First-principles data

Calculations on the gas-phase abstraction Al(CH3CH(CH3)O)(CH3)2 + Br → Al(CH3CH(CH3)O)(CH2)(CH3) + HBr with ωB97X-D3(BJ) yield a Δ_rS(298 K, 1 bar) of 20.5 J/(mol K) and a ΔZPE_rxn of -17.0 kJ/mol.
Calculations on the gas-phase protolysis Si(CH3)2(N(CH3)2)(OCH3) + CH3OH → Si(CH3)(N(CH3)2)(OCH3)2 + CH4 with ωB97X-D3(BJ) yield a Δ_rS(298 K, 1 bar) of -27.0 J/(mol K) and a ΔZPE_rxn of -1.2 kJ/mol.
Calculations on the gas-phase abstraction Ir(Me-amd)(CO)2 + CH3 → Ir(CH3NC(CH3)NCH2)(CO)2 + CH4 (Me-amd: N,N'-dimethylacetamidinate) with ωB97X-D3(BJ) yield a Δ_rS(298 K, 1 bar) of -23.4 J/(mol K) and a ΔZPE_rxn of 7.9 kJ/mol.
With ωB97X-D3(BJ), we obtain for the Ta((CH3)3CN)(N(CH3)2)3 + Si2H6 → Ta(SiH3NC(CH3)3)(N(CH3)2)3(SiH3) addition channel in the gas phase a Δ_rS(298 K, 1 bar) of -198.5 J/(mol K) and a ΔZPE_rxn of 14.7 kJ/mol.
With ωB97X-D3(BJ), we obtain for the gas-phase abstraction TaH3Cp2 + NH2 → TaH2Cp2 + NH3 a Δ_rS(298 K, 1 bar) of 5.5 J/(mol K) and a ΔZPE_rxn of 14.1 kJ/mol.
With ωB97X-D3(BJ), we obtain for the gas-phase abstraction SiH3N(CH3)2 + O → SiH3N(CH2)(CH3) + OH a Δ_rS(298 K, 1 bar) of 34.4 J/(mol K) and a ΔZPE_rxn of -14.5 kJ/mol.
Calculations on the ligand redistribution WO(CH3)3Cl(g) + Al(CH3)3(g) → WO(CH3)4(g) + Al(CH3)2Cl(g) with ωB97X-D3(BJ) yield a Δ_rS(298 K, 1 bar) of 7.7 J/(mol K) and a ΔZPE_rxn of -3.2 kJ/mol.
Calculations on the ligand redistribution In(C2H5)2Cl(g) + Zn(C2H5)2(g) → In(C2H5)3(g) + Zn(C2H5)Cl(g) with ωB97X-D3(BJ) yield a Δ_rS(298 K, 1 bar) of -16.4 J/(mol K) and a ΔZPE_rxn of -1.4 kJ/mol.